First-principles data

| Crystal | System | Method | Remark | Standard redox potential (vs. SHE) [V] |
|---|---|---|---|---|
| aqueous [VOF(OH)(H2O)3]⁺/[VOF(OH)(H2O)3] redox couple | - | ωB97M-V/C-PCM//B3LYP-D4 with no outer waters and a literature proton hydration energy | the same calculation in ωB97M-V/SMD missed its lab check | 1.36 |
| aqueous [V(NH3)(H2O)5]³⁺/²⁺ couple | - | ωB97M-V/C-PCM//B3LYP-D4 with no outer waters and a literature proton hydration energy | the same calculation in ωB97M-V/SMD missed its lab check | 1.20 |
| aqueous redox pair [Cu(C6H5N3)2(H2O)4]²⁺ / [Cu(C6H5N3)2(H2O)2]⁺ + 2 H2O | ligand, in any protonation state: benzotriazole | PBE0-D3(BJ)/SMD//B3LYP-D4 with 12 explicit outer waters | the method's mean absolute error on like measurements is 0.19 V | 0.56 |